According to PBEsol on HSE06 geometries, Fe on Ga's site next to a vacancy of Ga in wurtzite GaN (space group P63mc) (charge -3, spin 5/2, about C1 symmetry, nucleus: Fe with 4 N at 1.83 to 2.03 Å, part of the defect and with the most spin) (remark: transition-metal guests' couplings missed their lab check; the orbital term is left out, and may be large) has an isotropic hyperfine constant a of iron-57 of -8.70 MHz and an axial component T of the ⁵⁷Fe hyperfine tensor (A∥ = a_iso + 2T) of 0.60 MHz.
At the transition-state theory on optB88-vdW//r²SCAN+rVV10 level, the reaction InMe3 → InMe2* + Me* (InMe3 = trimethylindium) at a full inhibitor layer of aniline (bound by aniline → C6H6N* + ½ H2; 2.6 per nm²) on clean Mo(110) (at a gas pressure of 10 Pa, in a 1.54 nm² simulation cell) (remark: not checked against measurements; an unconfirmed saddle; its electronic state is in doubt; the product can fall back, so it assumes a further step that takes 1 s; with estimated vibrations) shows a log10 of the net rate per site in s⁻¹ at 150 °C, ignoring competing reactions of -27.5, a log10 of the net rate per site in s⁻¹ at 250 °C, ignoring competing reactions of -25.1 and a log10 of the net rate per site in s⁻¹ at 350 °C, ignoring competing reactions of -23.4.
According to r²SCAN+rVV10, Ruddlesden-Popper-type Sr2ZrO4 ((001) layer biaxially strained by +2%, P42/ncm space group) (remark: not checked against measurements) has an elastic strain energy relative to the stress-free state of 57.2 meV per formula unit and an average biaxial stress (+ tensile, − compressive) of 4.2 GPa.
According to r²SCAN-D4//ωB97X-D3(BJ), dissociative electron attachment to gas-phase IrF2Cl yielding IrFCl⁻ + F (remark: not checked against measurements) has a thermochemical threshold at 0 K of 0.87 eV.
At the transition-state theory on r²SCAN+rVV10 level, (2,4-dimethylpentadienyl)(ethylcyclopentadienyl)ruthenium adsorbed on a full inhibitor layer of trimethoxy(propyl)silane (bound by Si(nPr)(OMe)3 + H* → SiC5H13O2* + CH4O; 2.8 per nm²), less one molecule per cell, on amorphous SiO2 with 4.1 OH per nm² (1.45 nm² cell) (remark: not checked against measurements; one patch of a glass that a learned potential made; the slab has a lower form; with estimated vibrations) shows an Arrhenius desorption activation energy of the intact molecule at 250 °C of 0.81 eV, a log₁₀ of the Arrhenius prefactor for desorption of the intact molecule, in s⁻¹, at 250 °C of 18.9, a common logarithm of k_des in s⁻¹ for the molecularly adsorbed species leaving intact at 150 °C of 9.2, a common logarithm of k_des in s⁻¹ for the molecularly adsorbed species leaving intact at 250 °C of 11.1 and a common logarithm of k_des in s⁻¹ for the molecularly adsorbed species leaving intact at 350 °C of 12.3.
At the r²SCAN+rVV10 level, RuO4 on β-Si3N4(0001) with surface coverages of 6.0 NH2/nm² and 6.0 NH/nm² (undissociated, 0.67 molecules/nm²) (remark: the gap nearly closes, so it's sensitive to the cell and method) shows an adsorption-induced deformation energy of the surface of 0.04 eV, a deformation energy of the adsorbate of 0.02 eV, an interaction term of the adsorption energy, with adsorbate and surface in their deformed geometries of -0.71 eV, a non-local van der Waals contribution to the adsorption energy of -0.24 eV, a change in zero-point energy upon adsorption of -0.01 eV and a highest-frequency harmonic mode of the adsorbate of 963 1/cm.
According to LAK on r²SCAN geometries, a Ga atom (bonded to 4 O at 1.81 to 1.87 Å) in amorphous InGaZnO4 with a low mass density of 4.75 g cm⁻³ (defect-free, melt-quenched sample 7) (remark: such values missed their lab check; a learned potential made the glass) has a ⁷¹Ga quadrupolar coupling constant C_Q of -12.3 MHz.
According to PBEsol + Boltzmann transport, Pd/Si-terminated Fe2P-type Pd2Si(0001) under a thin melt-quenched TiN layer (layer of 44 atoms per nm², mean of 2 samples, cut with its top layer 1.75 Å above the next (Pd/Si) layer, termination variant 1, 145 Å² surface cell) (remark: the same calculation in r2SCAN missed its lab check on pure metals; a learned potential made the layer; so thin a layer can crystallize, which makes the result depend on the cell) has a degree of diffuse electron scattering, 1 - p (0 when purely specular) of 0.841 and a (ρ − ρ_bulk)·d per surface of a thick film of 43.55 μΩ cm nm.
At the rev-vdW-DF2//r²SCAN+rVV10 level, an inhibitor layer of trimethoxy(propyl)silane (bound by Si(nPr)(OMe)3 → SiC5H13O2* + CH2O* + ½ H2) on clean W(110) (A = 1.48 nm² per cell) (remark: r2SCAN+rVV10 missed its lab check on layers' densities and losses; its electronic state is in doubt) shows a number of molecules per unit area at saturation (until sites run out or further molecules gain over 1.8 eV less than the first) of 2.0 molecules per nm².
According to B2GP-PLYP-D3(BJ)//ωB97X-D3(BJ), the gas-phase dissociative electron attachment e⁻ + Mg(OH)(OEt) → Mg(OEt)⁻ + OH (remark: not checked against measurements) has a thermochemical threshold at 0 K of 3.48 eV.
According to r²SCAN-D4//ωB97X-D3(BJ), gas-phase negative ion formation via e⁻ + WHF → WH + F⁻ (remark: not checked against measurements) has a thermochemical threshold at 0 K of 2.39 eV.
According to r²SCAN molecular dynamics, the recoil ejection of N from the surface of bare (10-10)-oriented AlN surface (kick 25° from the outward normal at a random open azimuth to the N atom, which has 3 N-Al bonds to the surface and is outermost, 0.93 nm² cell at 0 K) (remark: not checked against measurements) has an estimated outward kinetic energy of the ejected N atom after a recoil of 10.47 eV of 0.54 eV and an estimated outward kinetic energy of the ejected N atom after a recoil of 14.2 eV of 3.99 eV.
At the harmonic transition-state theory on optB88-vdW//rev-vdW-DF2 level, the reaction Ru(cymene)(chd)* → Ru(cymene)* + chd* on Ru(0001) (chd: 1,3-cyclohexadiene, cymene: p-cymene) (remark: the same calculation in rev-vdW-DF2 missed its lab check on barriers; the path may rise further; only an estimate, as no saddle converged) shows a log10 k_f(200 °C) in s⁻¹ of 2.0, a log10 k_f(300 °C) in s⁻¹ of 3.9, a log10 k_f(400 °C) in s⁻¹ of 5.3, a log10 of the reverse rate constant in s⁻¹ at 300 °C, per site at unit coverages of -18.2 and a log10 of the reactive sticking coefficient at 300 °C of 0.0.
According to ωB97M-V/C-PCM//B3LYP-D4, the hydrolytic cleavage of the Ge-Ge bond of Ge(GeH3)2(OH)-GeH3 in liquid water (cluster model for Ge) (direct reaction in pure water with 3 more waters included explicitly, no intermediate adduct) (remark: this method missed its lab check; in ωB97M-V/SMD it lies below a neighboring minimum, so is no barrier from that side) has a ΔG of TS2 vs. separated reactants (H transfer, 25 °C) of 128.5 kJ mol⁻¹.
According to LAK on r²SCAN geometries, InP:Cd (F-43m, N_Cd = 7.3×10²⁰ cm⁻³, 3.7% of In sites) (non-SOC calculation, ordered array of charge-neutral dopants, undoped r2SCAN+rVV10 cell parameters) (remark: not checked against measurements) has a zone-folding-corrected Fermi velocity ratio v_F(doped)/v_F(undoped band) of 0.98, a Bloch character of the unfolded band at the Fermi energy of 90 %, a site-projected band weight on Cd (Fermi surface) of 3.8 % and a wavefunction weight of the undoped band on the replaced atom at k_F of 1.0 %.
At the ωB97M-V//ωB97X-D3(BJ) level, gaseous MoCl2(NMe2)⁻ (quintet, anion of: dichloro(dimethylamido)molybdenum) shows an electronic energy of the triplet state with respect to the quintet state of 0.37 eV.